With r2SCAN, we obtain for ordered W0.5Mo0.5B4 (space group P-6m2) an incompressibility of 297 GPa. Calculations on a ScGa3Al2(20-21) slab (space group P-3m1) (slab: large) with RPBE yield a hydrogen adsorption energy calculated with the RPBE functional of 0.03 eV, a RPBE-calculated adsorption energy E_ads for CO of -0.78 eV and a RPBE-calculated ΔE_ads(H) − ΔE_ads(CO) of 0.81 eV. With r2SCAN, we obtain for a Ta5Zn(001) slab (space group P4/mmm) (remark: on the Ta side of (001), next to Ta) a dissociation barrier of adsorbed H2O (r2SCAN) of 0.27 eV, a r²SCAN co-adsorption energy of adjacent H2O fragments of -2.40 eV and a TS energy for H2O bond scission calculated with the r2SCAN meta-GGA of -0.55 eV. Calculations on an Ag_i center in TlMg3In5Te12 (space group I-4) with r2SCAN+rVV10 (remark: may include the filling of a band) yield a binding energy of a single interstitial Ag atom of -0.53 eV. In experiments on MnO (manganosite, Fm-3m), the density is 5.364 g/cm³. Calculations on MnO (space group P6_3/mmc) with r2SCAN+U yield a mass per unit volume of 4.64 g/cm^3. Calculations on Li2CaMg4Al2N6 (space group P-1) with r2SCAN yield an incompressibility of 101 GPa. With r2SCAN, we obtain for Li3Cd2Zn2NbS8 (space group P-4) an incompressibility of 43 GPa. Calculations on Rb4CaF6 (space group R-3c) with r2SCAN+rVV10 yield a magnetic moment per atom of 0.00 μ_B/atom.